Calculated properties

r2SCAN+U+rVV10 shifted to the HSE06 gap gives K₃TiBr₆ (No. 14) a nb(589 nm) of 1.81, a n (λ = 589 nm, E at 4° to a) of 1.81 and a principal refractive index at 589 nm (axis nearly normal to the ab plane) of 1.83. DFT (r2SCAN) gives Hf₄InGe₇ (No. 119) an E_f of -0.4 eV/atom. DFT (r2SCAN) predicts that Ca₂Ni₄SnGe₃ (No. 115) has an intensity reflection coefficient at 450 nm of 39 %, an intensity reflection coefficient at 550 nm of 54 %, an intensity reflection coefficient at 633 nm of 62 % and an intensity reflection coefficient at 650 nm of 63 %. r2SCAN+rVV10 predicts that Cs2U2ZrSe6 (C2/m) has an absolute value of the spin moment μS at the U site (SOC included) of 2.36 μ_B, an absolute value of the spin moment μS at the Zr site (SOC included) of 0.27 μ_B and a total ms (with SOC) of 5.78 μB per formula unit.